Computed values

crystal  case  theory  result
gaseous Ti(MeCp)F3⁺  doublet, cation of: trifluoro(methylcyclopentadienyl)titanium  ωB97X-D3(BJ)  Hirshfeld charge q(Ti) 0.71 e; Hirshfeld charge on the MeCp ligand 0.82 e; algebraically smallest Hirshfeld charge of an individual fluorine atom -0.18 e; most positive F net atomic charge by Hirshfeld partitioning -0.17 e; Hirshfeld ρs(Ti) 0.09; net spin on the CH₃C₅H₄ ligand in the Hirshfeld scheme 0.86
gaseous TiCl3(NC4H8)⁻  doublet, anion of: trichloro(pyrrolidino)titanium  ωB97X-D3(BJ)  Hirshfeld charge q(Ti) 0.30 e; Hirshfeld charge q(Cl) per atom -0.34 e; Hirshfeld charge on the pyrrolidino ligand -0.27 e; Hirshfeld ρs(Ti) 0.91; integrated spin density on each Cl atom (Hirshfeld partitioning) 0.02; Hirshfeld spin population on the pyrrolidino ligand 0.01
gaseous TiF(NH3)⁻  triplet, anion of: amminefluorotitanium  ωB97X-D3(BJ)  Hirshfeld charge q(Ti) -0.46 e; Hirshfeld charge q(F) -0.39 e; net Hirshfeld charge on coordinated NH₃ -0.15 e; Hirshfeld ρs(Ti) 2.19; Hirshfeld ρs(F) 0.02; Hirshfeld ρ_spin(NH3) -0.21
gaseous TiCl(OMe)2⁺  singlet, cation of: chlorodimethoxotitanium  ωB97X-D3(BJ)  Hirshfeld charge q(Ti) 0.94 e; Hirshfeld charge q(Cl) -0.06 e; Hirshfeld charge on each methoxy ligand 0.06 e
gaseous TiFCl  name: chlorofluorotitanium  ωB97X-D3(BJ)  Hirshfeld charge q(Ti) 0.56 e; Hirshfeld charge q(F) -0.30 e; Hirshfeld charge q(Cl) -0.26 e; Hirshfeld ρs(Ti) 1.97; Hirshfeld ρs(F) 0.02; Hirshfeld ρs(Cl) 0.02
gaseous Ti(SiH3)4⁺  doublet, rearranged, cation of: tetrakis(silyl)titanium  ωB97X-D3(BJ)  Hirshfeld charge q(Ti) 0.27 e; Hirshfeld ρs(Ti) 0.81
gaseous Ti(NMe2)3  name: tris(dimethylamido)titanium  ωB97X-D3(BJ)  Hirshfeld charge q(Ti) 0.45 e; net Hirshfeld charge of each dimethylamido group -0.15 e; Hirshfeld ρs(Ti) 0.98; spin population per NMe2 group (Hirshfeld) 0.01
gaseous TiH3(SH)⁺  doublet, rearranged, cation of: trihydrido(sulfanyl)titanium  ωB97X-D3(BJ)  Hirshfeld charge q(Ti) 0.82 e; Hirshfeld ρs(Ti) 1.02